DFT-PBEsol gives a neutral aluminum antisite on the silver site (next to 6 Ag, 1 Al and 7 Mg) in AlAg4Mg3 [R-3m, #166] (32-atom supercell, elemental reference states) an energy of formation of 0.81 eV. MACE-MPA-0 (machine-learned potential) predicts that a neutral phosphorus antisite on the vanadium site (8-fold site) in V5P3 [P6_3/mcm, #193] (supercell of 32 atoms, under phosphorus-rich conditions) (remark: doubtful) has an energy of formation of 1.17 eV. DFT (r2SCAN) gives a neutral Se-on-Pb antisite (site 5 of 5) in Mg2Pb5S5Se2 [Cm] (42-atom cell, from the pure elements) an energy of formation of 2.45 eV. AM05 predicts that a neutral vacant gold site in In3AuPd5 [P6_3/mcm, #193] (36-atom supercell, elemental reference states) (remark: doubtful: it includes the strain energy of another functional's geometry) has an energy of formation of 1.19 eV. r2SCAN+SOC predicts that neutral interstitial boron in GaIr2Ti [I4/mmm, #139] (32-atom supercell, elemental reference states) (remark: doubtful: it includes the strain energy of another functional's geometry) has an energy of formation of 1.86 eV. GAM gives a neutral magnesium antisite on the indium site (site 2 of 2) in SnIn2MgO6 [R3, #146] (40-atom supercell, elemental reference states) an energy of formation of 0.33 eV. DFT (r2SCAN) predicts that a neutral Nb-on-Ag antisite in Nb2Co3Ag [Ama2] (36-atom cell, from the pure elements) (remark: doubtful: it includes the strain energy of another functional's geometry) has an energy of formation of -2.99 eV. PET-OMat-S (machine-learned potential) predicts that a neutral Ti-on-Co antisite in Ti2Ta2Co [I4/mmm] (25-atom cell, from the pure elements) (remark: doubtful: it relaxed to a cell whose proportions differ from the given one's by over 8%) has an energy of formation of 1.55 eV. r2SCAN+rVV10 predicts that a neutral vacant molybdenum site in MoNa4N2O2 [P-1, #2] (36-atom supercell, elemental reference states) (remark: doubtful: it includes the strain energy of another functional's geometry) has an energy of formation of 6.54 eV. MACE-MPA-0 (machine-learned potential) predicts that a neutral Zr vacancy in rock-salt ZrN [Fm-3m] (32-atom cell, N-rich) has an energy of formation of -0.59 eV. DFT (r2SCAN) predicts that a neutral vacant zirconium site (5-fold site) in NiTi5Zr2Si8 [Pm, #6] (32-atom supercell, elemental reference states) has an energy of formation of 3.53 eV. DFT (r2SCAN) gives a neutral hafnium antisite on the aluminum site (site 2 of 3) in Al5Rh6Hf [C2/m, #12] (36-atom supercell, elemental reference states) an energy of formation of 0.86 eV. DFT-PBEsol gives a neutral arsenic antisite on the palladium site in PdZrAs [P31m, #157] (27-atom supercell, elemental reference states) an energy of formation of 1.62 eV. DFT (r2SCAN) predicts that a neutral platinum antisite on the tungsten site in InPt6W [P4/mmm, #123] (32-atom supercell, elemental reference states) has an energy of formation of 0.00 eV. MS0 predicts that a neutral vacant selenium site in CrAsSe [Pca2_1, #29] (24-atom supercell, elemental reference states) (remark: doubtful: it includes the strain energy of another functional's geometry) has an energy of formation of 3.17 eV. hybrid DFT (HSE06) predicts that a neutral vacant silver site in AgAuCa4N2 [Pm, #6] (32-atom supercell, elemental reference states) (remark: doubtful: it includes the strain energy of another functional's geometry) has an energy of formation of 0.21 eV. PET-OMat-S (machine-learned potential) gives a neutral vacant germanium site (site 3 of 3) in Sn2Ge3Si7 [Pm, #6] (24-atom supercell, elemental reference states) an energy of formation of 2.37 eV. DFT (r2SCAN) gives a neutral Cu vacancy (5-fold site) in RuCu2O5 [C2/m] (32-atom cell, from the pure elements) an energy of formation of 1.57 eV. r2SCAN+SOC predicts that a neutral vacant iridium site in AuIrLa3 [Cmcm, #63] (30-atom supercell, elemental reference states) (remark: doubtful: it includes the strain energy of another functional's geometry) has an energy of formation of 2.29 eV. DFT-PBEsol gives a neutral rhodium antisite on the tin site in Sn4Rh [C2/m, #12] (supercell of 30 atoms, under rhodium-rich conditions) (remark: doubtful: the cell, or its vacuum, may be too small for this result) an energy of formation of 0.47 eV. DFT (r2SCAN) predicts that a neutral tellurium antisite on the mercury site (site 2 of 4) in ordered Cd0.375Hg0.5Zn0.125Te [Pm, #6] (32-atom supercell, elemental reference states) has an energy of formation of 1.59 eV. DFT-PBEsol gives a neutral Cu vacancy (13-fold site) in TaCu3 [P4/mmm] (32-atom cell, Cu-rich) an energy of formation of 1.46 eV. DFT (r2SCAN) predicts that a neutral In vacancy (site 3 of 5) in La2CuIn7 [P4mm] (30-atom cell, from the pure elements) has an energy of formation of -0.22 eV. SCAN+rVV10 gives a neutral molybdenum antisite on the tellurium site (site 2 of 6) in ordered W0.25Mo0.75S0.5Te1.5 [Cm, #8] (24-atom supercell, elemental reference states) (remark: doubtful: it includes the strain energy of another functional's geometry) an energy of formation of 4.21 eV. PET-OMat-S (machine-learned potential) predicts that a neutral thallium antisite on the yttrium site in Tl2ScYTe4 [P2/m, #10] (32-atom supercell, elemental reference states) has an energy of formation of 3.75 eV. DFT (r2SCAN) predicts that a neutral vacant molybdenum site (site 2 of 3) in AlMo5Nb6 [C2/m, #12] (24-atom supercell, elemental reference states) has an energy of formation of 2.98 eV. MACE-MPA-0 (machine-learned potential) gives a neutral tin antisite on the platinum site (site 2 of 4) in SnPt9Zr2 [P4/mmm, #123] (24-atom supercell, elemental reference states) an energy of formation of 1.58 eV. DFT-PBEsol gives a neutral iridium antisite on the sodium site in IrRaNaH6 [F-43m, #216] (36-atom supercell, elemental reference states) an energy of formation of 7.17 eV. optB88-vdW predicts that a neutral Sc vacancy (next to 5 Ag, 3 Ir and 6 Sc) in Sc4IrAg3 [R-3m] (32-atom cell, from the pure elements) (remark: doubtful: it includes the strain energy of another functional's geometry) has an energy of formation of 2.39 eV. MACE-MPA-0 (machine-learned potential) predicts that a neutral Ga-on-Fe antisite (site 1 of 2) in Fe3Co8Ga5 [R-3m] (48-atom cell, from the pure elements) has an energy of formation of -0.06 eV. r2SCAN+SOC predicts that a neutral Se vacancy (site 4 of 5) in SnGe7Se7Te [Pmm2] (32-atom cell, from the pure elements) (remark: doubtful: it includes the strain energy of another functional's geometry) has an energy of formation of 1.60 eV. DFT (r2SCAN) gives neutral interstitial silicon in Zn2Si3O8 [C2/m, #12] (39-atom supercell, elemental reference states) an energy of formation of 2.18 eV.